First-principles data

| compound | space group | system | method | result |
|---|---|---|---|---|
| fluorite-type PtSn₂ | - | - | DFT-LDA | density of electronic states g(E) within roughly 0.2 eV on either side of the Fermi level 0.374 states/eV per atom; average Fermi velocity 8.785 10⁵ m/s |
| Co₂Ta | Fd-3m | (111) biaxial strain, ε∥ = +1%, ε⊥ = 0 | r2SCAN meta-GGA | density of electronic states g(E) within roughly 0.2 eV on either side of the Fermi level 0.781 states/eV per atom; electron spin polarization in an energy window around EF 21.38 %; highest spin magnetic moment among all atomic sites 1.484 Bohr magnetons |
| CNNi₈ | Fm-3m | using the Fe₈CN cell parameters | DFT (PBE) | density of electronic states g(E) within roughly 0.2 eV on either side of the Fermi level 1.633 states/eV per atom; electron spin polarization in an energy window around EF -52.21 %; highest spin magnetic moment among all atomic sites 0.720 Bohr magnetons |
| PdPt₃Si₄ | Pm | (010) biaxial strain, ε∥ = +2.25%, ε⊥ = 0 | DFT-LDA | density of electronic states g(E) within roughly 0.2 eV on either side of the Fermi level 0.252 states/eV per atom; mean in-plane stress (negative in compression) 8.484 GPa |
| L12 Pt₃Ti | Pm-3m | using the VPt₃ cell parameters | r2SCAN meta-GGA | density of electronic states g(E) within roughly 0.2 eV on either side of the Fermi level 0.349 states/eV per atom; average Fermi velocity 2.885 10⁵ m/s; Voigt–Reuss–Hill shear modulus 126.7 GPa; E_VRH 330.5 GPa; elastic stiffness coefficient c11 402.5 GPa; elastic stiffness coefficient c12 220.5 GPa |
| ordered NiGe₀.₅Si₀.₅ | Pmc2₁ | (100) biaxial strain, ε = -1.5% | DFT-LDA | density of electronic states g(E) within roughly 0.2 eV on either side of the Fermi level 0.282 states/eV per atom |
| B2 AuMg | - | - | RPBE | density of electronic states g(E) within roughly 0.2 eV on either side of the Fermi level 0.295 states/eV per atom; average Fermi velocity 13.27 10⁵ m/s |
| NiPtS₂ | Pmmm | (001) biaxial strain, ε = -1.5% | DFT (PBEsol) | density of electronic states g(E) within roughly 0.2 eV on either side of the Fermi level 0.202 states/eV per atom; strain energy per atom 3.900 meV per atom; mean in-plane stress (negative in compression) -2.368 GPa |
| PtCuSn2 | Pnnm | -1.5% biaxial strain in the (001) plane | DFT-LDA | density of electronic states g(E) within roughly 0.2 eV on either side of the Fermi level 0.394 states/eV per atom |
| NZr | P6₃/mmc | - | rSCAN | density of electronic states g(E) within roughly 0.2 eV on either side of the Fermi level 0.260 states/eV per atom |
| Mn₂Ni₅Pd | Pmmm | - | DFT (PBE) | density of electronic states g(E) within roughly 0.2 eV on either side of the Fermi level 0.957 states/eV per atom; electron spin polarization in an energy window around EF 3.80 %; highest spin magnetic moment among all atomic sites 3.197 Bohr magnetons |
| ClPSc₂ | Fmmm | P = 6 GPa | DFT (PBEsol) | density of electronic states g(E) within roughly 0.2 eV on either side of the Fermi level 0.571 states/eV per atom |
| ordered Ta₀.₅Nb₀.₅C | R-3m | (0001) biaxial strain, ε = -3% | DFT (PBE) | density of electronic states g(E) within roughly 0.2 eV on either side of the Fermi level 0.338 states/eV per atom; average Fermi velocity 7.613 10⁵ m/s; strain energy per atom 40.86 meV per atom; mean in-plane stress (negative in compression) -20.25 GPa |
| Re6PbGeC2 | P4/mmm | - | DFT (PBEsol) | density of electronic states g(E) within roughly 0.2 eV on either side of the Fermi level 0.988 states/eV per atom |
| BaHg | Pm-3m | using the SrHg cell parameters | r2SCAN meta-GGA | density of electronic states g(E) within roughly 0.2 eV on either side of the Fermi level 0.638 states/eV per atom; average Fermi velocity 7.470 10⁵ m/s |
| breithauptite (NiSb) | P6₃/mmc | P63/mmc starting geometry | DFT (PBEsol) | density of electronic states g(E) within roughly 0.2 eV on either side of the Fermi level 0.506 states/eV per atom; average Fermi velocity 6.123 10⁵ m/s; Voigt–Reuss–Hill shear modulus 56.74 GPa; E_VRH 148.4 GPa; elastic stiffness coefficient c11 196.6 GPa; elastic stiffness coefficient c12 104.7 GPa |